First-principles data

Compound; System; Theory; Result
otherwise H-covered Si(001)-(2×1) with SB steps (rebonded); reaction SiH2Cl2(g) → SiHCl2* + H* (dissociative adsorption) at two neighbouring rebonded atoms at a step's foot (bare Ge and bare Ge), surface supercell of 4.73 nm²; r²SCAN+rVV10; "new Si-Ge bond length in the product 2.37 Å; new H-Ge bond length in the product 1.53 Å"
H-covered Ge(110); "reaction SiH4(g) + H* → SiH3* + H2(g) (exchange with a surface group; the molecule's Si atom gives one of its own H atoms to the leaving group, and takes the surface's) at a surface Ge atom, surface supercell of 1.36 nm²"; r²SCAN+rVV10; "new Si-Ge bond length in the product 2.39 Å; new Si-H bond length in the product 1.48 Å"